First-principles data

| formula | space group | system | functional | remark | result |
|---|---|---|---|---|---|
| hexagonal La2O3 | - | diffusion of La-site Sc via La vacancies, path: the lowest for long-range travel within one plane, charge -3 | r2SCAN | a rival form or path lies close; not checked against measurements | pressure derivative of the migration barrier, dE_m/dP 6.2 Å3; ∂Em/∂ε_biax in the (001) plane, tensile strain positive -102 meV/%; minimum strain derivative of the migration barrier over orientations, uniaxial stress along [100] (tensile strain positive) -133 meV/%; max. dE_m/dε over orientations (uniaxial stress ∥ [100], tensile ε > 0) 186 meV/% |
| MgO | Fm-3m | C migration by the vacancy mechanism, path: the lowest for long-range travel, on O's site, paired with a vacancy of O, charge -2 | HSE06 | a rival form or path lies close; not checked against measurements | pressure derivative of the migration barrier, dE_m/dP 8.3 Å3; biaxial strain sensitivity of the activation energy for migration, (001) plane, tension positive, signed minimum over orientations -203 meV/%; maximum ∂Em/∂ε_biax over orientations, (001) plane, tensile strain positive -76 meV/%; minimum strain derivative of the migration barrier over orientations, uniaxial stress along [110] (tensile strain positive) -219 meV/%; max. dE_m/dε over orientations (uniaxial stress ∥ [110], tensile ε > 0) 25 meV/% |
| theta-Al2O3 | C2/m | Fe migration by the vacancy mechanism, path: the lowest for long-range travel along one line, on Al's site, paired with a vacancy of Al, charge -3 | HSE06 | a rival form or path lies close; not checked against measurements | pressure derivative of the migration barrier, dE_m/dP -2.3 Å3 |
| GaAs | - | Zn hopping between interstitial positions, path: the lowest for long-range travel, charge 0 | HSE06 | a rival form or path lies close; the same calculation in r2SCAN missed its lab check | pressure derivative of the migration barrier, dE_m/dP -0.1 Å3; biaxial strain sensitivity of the activation energy for migration, (001) plane, tension positive, signed minimum over orientations -25 meV/%; maximum ∂Em/∂ε_biax over orientations, (001) plane, tensile strain positive 52 meV/%; minimum strain derivative of the migration barrier over orientations, uniaxial stress along [110] (tensile strain positive) -20 meV/%; max. dE_m/dε over orientations (uniaxial stress ∥ [110], tensile ε > 0) 32 meV/% |
| InP | - | diffusion of In-site Be via In vacancies, path: the lowest for long-range travel, charge -4 | r2SCAN | the pair may not be bound; this method missed its lab check | pressure derivative of the migration barrier, dE_m/dP 8.8 Å3; biaxial strain sensitivity of the activation energy for migration, (001) plane, tension positive, signed minimum over orientations -58 meV/%; maximum ∂Em/∂ε_biax over orientations, (001) plane, tensile strain positive 13 meV/%; minimum strain derivative of the migration barrier over orientations, uniaxial stress along [110] (tensile strain positive) -47 meV/%; max. dE_m/dε over orientations (uniaxial stress ∥ [110], tensile ε > 0) 37 meV/% |
| wurtzite BeO | - | Br hopping between interstitial positions, path: the lowest for long-range travel within one plane, charge +1 | HSE06 | a rival form or path lies close; not checked against measurements | pressure derivative of the migration barrier, dE_m/dP -0.7 Å3; ∂Em/∂ε_biax in the (001) plane, tensile strain positive -13 meV/%; minimum strain derivative of the migration barrier over orientations, uniaxial stress along [100] (tensile strain positive) -52 meV/%; max. dE_m/dε over orientations (uniaxial stress ∥ [100], tensile ε > 0) 29 meV/% |
| bixbyite Sc2O3 | - | diffusion of Sc-site Zn via Sc vacancies, path: the lowest for long-range travel, charge -4 | HSE06 | the pair may not be bound; a rival form or path lies close; not checked against measurements | pressure derivative of the migration barrier, dE_m/dP 1.5 Å3; biaxial strain sensitivity of the activation energy for migration, (001) plane, tension positive, signed minimum over orientations -113 meV/%; maximum ∂Em/∂ε_biax over orientations, (001) plane, tensile strain positive 75 meV/%; minimum strain derivative of the migration barrier over orientations, uniaxial stress along [110] (tensile strain positive) -83 meV/%; max. dE_m/dε over orientations (uniaxial stress ∥ [110], tensile ε > 0) 64 meV/% |
| body-centered cubic Ta | - | diffusion of Ta-site Cr via Ta vacancies, path: the lowest for long-range travel | r2SCAN | the same calculation in PBEsol missed its lab check | pressure derivative of the migration barrier, dE_m/dP 4.6 Å3; biaxial strain sensitivity of the activation energy for migration, (110) plane, tension positive, signed minimum over orientations -65 meV/%; maximum ∂Em/∂ε_biax over orientations, (110) plane, tensile strain positive -47 meV/%; strain coefficient of the migration energy under uniaxial tension along [100] -15 meV/% |
| cassiterite (SnO2) | - | diffusion of Sn-site Ge via Sn vacancies, path: the lowest for long-range travel, charge -4 | PBEsol | depends on the cell's size; a rival form or path lies close; not checked against measurements | pressure derivative of the migration barrier, dE_m/dP 10.3 Å3; ∂Em/∂ε_biax in the (001) plane, tensile strain positive -209 meV/%; minimum strain derivative of the migration barrier over orientations, uniaxial stress along [100] (tensile strain positive) -58 meV/%; max. dE_m/dε over orientations (uniaxial stress ∥ [100], tensile ε > 0) -23 meV/% |
| cuprite Cu2O | - | Ge hopping between interstitial positions, path: the lowest for long-range travel, charge +2 | r2SCAN | a rival form or path lies close; not checked against measurements | pressure derivative of the migration barrier, dE_m/dP -7.3 Å3; biaxial strain sensitivity of the activation energy for migration, (001) plane, tension positive, signed minimum over orientations 11 meV/%; maximum ∂Em/∂ε_biax over orientations, (001) plane, tensile strain positive 21 meV/%; minimum strain derivative of the migration barrier over orientations, uniaxial stress along [110] (tensile strain positive) -20 meV/%; max. dE_m/dε over orientations (uniaxial stress ∥ [110], tensile ε > 0) 27 meV/% |
| rhombohedral LaAlO3 | R-3c | Si migration by the interstitial mechanism, path: the lowest for long-range travel, charge +4 | PBEsol | rough, as the host's stress is far from linear; depends on the cell's size; a rival form or path lies close; not checked against measurements | pressure derivative of the migration barrier, dE_m/dP 5.7 Å3; ∂Em/∂ε_biax in the (001) plane, tensile strain positive 112 meV/%; minimum strain derivative of the migration barrier over orientations, uniaxial stress along [100] (tensile strain positive) -124 meV/%; max. dE_m/dε over orientations (uniaxial stress ∥ [100], tensile ε > 0) 85 meV/% |
| AlAs | - | Ag hopping between interstitial positions, path: the lowest for long-range travel, charge +1 | PBEsol | a rival form or path lies close; not checked against measurements | pressure derivative of the migration barrier, dE_m/dP 4.4 Å3; ∂Em/∂ε_biax in the (001) plane, tensile strain positive -20 meV/%; minimum strain derivative of the migration barrier over orientations, uniaxial stress along [110] (tensile strain positive) -20 meV/%; max. dE_m/dε over orientations (uniaxial stress ∥ [110], tensile ε > 0) 1 meV/% |